Simulation summary

Crystal  Symmetry  Functional  Result
RbFeF4  P4/mmm  r²SCAN+U  computed least direct gap 3.62 eV
LiAl2C2  P-3m1  DFT (PBE)  net moment 0.00 μB per atom